BaPdAuBi2 (space group P21/m)
functional: r²SCAN+rVV10
ρλ product along the least favorable axis: 35.9 ×10⁻¹⁶ Ω m²

CaMn3O24Sr7Ti5 (space group Cm)
functional: r²SCAN+U
total magnetic moment per atom: 0.00 Bohr magnetons per atom

O7Rb2Tl4 (space group P-31m)
functional: r2SCAN
mh (∥ ab): 2.4 m_e
hole effective mass along the c axis: 5.3 m_e

MnRh6Sc (space group P4/mmm)
functional: r2SCAN
Drude plasma energy ħΩ_p: 4.01 eV
vF,rms: 3.39 ×10⁵ m/s
product of electrical resistivity ρ and carrier mean free path λ: 11.6 ×10⁻¹⁶ Ω m²
lowest plasma frequency ωp: 3.91 eV
maximum plasma frequency: 4.06 eV
electrical resistivity times electron mean free path (ρ·λ) for transport along the best axis: 11.4 ×10⁻¹⁶ Ω m²

AgB2F8Li (space group P-3m1)
functional: r2SCAN
modulus of elasticity in shear: 16.6 GPa
Young's modulus: 43.7 GPa
Poisson coefficient: 0.32
volumetric mass density: 3.35 g cm⁻³
B: 37.7 GPa
universal anisotropic index: 0.33

AsPd8Zn2 (space group Immm)
functional: r2SCAN
formation energy: -0.36 eV atom⁻¹

C2GaInTi4 (space group P-6m2)
functional: r2SCAN
K0: 144 GPa

La2SiTe (space group R-3m)
functional: HSE06
theoretical E_gap: 0.00 eV

C6H7NO2S (space group Pc)
functional: r²SCAN+rVV10
theoretical direct gap Eg^dir: 4.17 eV

Ca3Ga3Ru (space group C2/m)
functional: r2SCAN
K0: 48 GPa

Sr2CoPdN (space group P4/mmm)
functional: r2SCAN
Re(ε) at 633 nm: 2.1
ε2 at 633 nm: 17

TiTaMnRu (space group P4mm), 99Ru Mössbauer spectrum
functional: r2SCAN
isomer shift (IS) at the Ru site relative to Ru metal: 0.05 mm/s
ruthenium nuclear quadrupole coupling e²Qq: -0.04 mm/s
Ru-site Vzz: -0.56 ×10²¹ V/m²
Ru quadrupolar asymmetry parameter ηQ: 0.00

Al10Ru2Sr (space group Cmcm)
functional: r2SCAN
interband ε2 at 3 eV: 20
interband ε2 at 5 eV: 10

Rh3Zn3Sb (space group R-3m)
functional: r2SCAN
total DOS at the Fermi energy calculated with SOC: 0.47 per eV per atom

CdO4Rb2Sn (space group I-4)
functional: r²SCAN shifted to the HSE06 gap
real part of the refractive index at 589 nm with the electric field perpendicular to c: 1.85
c-axis refractive index at 589 nm: 1.81

cubic BaBiO3 (space group Fm-3m)
functional: r2SCAN
DOS(EF): 0.032 per eV per atom

CoIMgO6 (space group P312)
functional: r2SCAN
distance between the nearest cobalt and oxygen atoms: 1.89 Å
distance between the nearest iodine and oxygen atoms: 1.89 Å
distance between the nearest magnesium and oxygen atoms: 2.14 Å

AcCe2K3Se6 (space group C2/m)
functional: r²SCAN+rVV10
average Bader charge of K: 0.80 e
average Bader charge of Ce: 1.82 e
average Bader charge of Ac: 1.99 e
average Bader charge of Se: -1.34 e

Se4TaW (space group Pm)
functional: r²SCAN+rVV10
K/μ: 1.44
longitudinal speed of sound: 3.31 km s⁻¹
transverse acoustic velocity: 1.98 km s⁻¹
average sound speed v_avg: 2.19 km s⁻¹
Debye temperature TD: 236 K
minimum lattice thermal conductivity: 0.53 W/(m·K)

Cl6KNa2Sb (space group R3)
functional: r²SCAN+rVV10
average Bader charge of K: 0.87 e
average Bader charge of Na: 0.88 e
average Bader charge of Sb: 1.71 e
average Bader charge of Cl: -0.72 e

LaMgIn2 (space group Cmcm)
functional: r2SCAN
Bader volume averaged over La sites: 26.5 Å³
Bader volume averaged over Mg sites: 8.7 Å³
Bader volume averaged over In sites: 36.4 Å³

Al3Ga8Sr3 (space group Immm)
functional: r2SCAN
C11: 95.5 GPa
C12: 39.9 GPa
C13: 41.4 GPa
C22: 90.8 GPa
C23: 33.6 GPa
C33: 84.6 GPa

C15H13ClN2O3 (space group P-1)
functional: r²SCAN+rVV10
cell volume per atom: 9.6 Å³ per atom

HfNbZr6 (space group Amm2)
functional: r2SCAN
interband ε2 at 3 eV: 17
interband ε2 at 5 eV: 8.1